rock-salt cadmium oxide(110) surface, 6.7 Å film / revPBE (remark: doubtful: it includes the strain energy of another functional's geometry) / γ_surf: 0.93 J/m2; vs expt.: CdO (Fm-3m): mean surface energy 0.5 J/m² (rough surface enthalpy from heat of dissolution of powder, heat of solution calorimetry)
ordered Sc0.6Al0.4N(010) surface (Immm), 4.4 Å film / WC (remark: doubtful: it includes the strain energy of another functional's geometry) / γ_surf: 1.33 J/m2
AlRu2Ta(110) surface (P4/mmm), 4.4 Å film / r2SCAN meta-GGA (remark: doubtful: it includes the strain energy of another functional's geometry) / γ_surf: 2.57 J/m2
CdHgZnS3 (P3m1), (11-20) surface, 8.2 Å film / DFT-LDA (remark: doubtful: it includes the strain energy of another functional's geometry) / γ_surf: 0.42 J/m2